We ran HSEsol+SOC on NbV$_4$C$_4$ [#87] and found that its theoretical bandgap is 0.0 eV. We ran DSH on PbIn$_2$Cl$_6$ [#146] and found that its theoretical bandgap is 4.6 eV. When BaTlO6I [P312] is calculated with CAM-B3LYP, the theoretical bandgap is 6.2 eV. When TaCa$_2$RbO$_5$ [#71] is calculated with r2SCAN+D3(BJ)-ATM, the theoretical bandgap is 3.7 eV. We ran AM05 on SnAl$_7$Ba$_2$ [#115] and found that its theoretical bandgap is 0.0 eV. We ran PBEsol on NbTaCN [P31m] and found that its theoretical bandgap is 0.0 eV. When Hg$_4$PbSe$_2$Te$_3$ [#160] is calculated with GAM, the theoretical bandgap is 0.0 eV. When AlGa$_2$InP$_4$ [#6] is calculated with r2SCAN+D3(BJ), the theoretical bandgap is 1.6 eV. We ran HSE06 on AgScO [#129] and found that its theoretical bandgap is 0.0 eV. We ran MS2 on Al$_2$TeSe$_4$ [#87] and found that its theoretical bandgap is 1.8 eV. We ran PBE0 on ZnMgNaBO$_3$Br$_2$ [#146] and found that its theoretical bandgap is 6.0 eV. When Ag$_2$B$_2$Te$_3$Se [#5] is calculated with DD-r2SCANH, the theoretical bandgap is 1.9 eV. We ran HSE06 on MgCaBaTe$_3$ [#63] (+3% equibiaxial strain in (100)) and found that its theoretical bandgap is 2.4 eV. When GaNb$_4$Si [#97] is calculated with HSEsol+SOC, the theoretical bandgap is 0.0 eV. We ran r2SCAN50 on Sc$_2$AsPSe$_6$Te$_2$ [#1] and found that its theoretical bandgap is 3.1 eV. When K3HF2 [P-3m1] is calculated with rev-vdW-DF2, the theoretical bandgap is 3.4 eV.